Crystal	Symmetry	Functional	Lowest Γ-point phonon frequency excluding acoustic modes (imaginary reported as negative) [cm-1]
Ba3Ag2P4	C2/m	DFT-PBEsol	63.77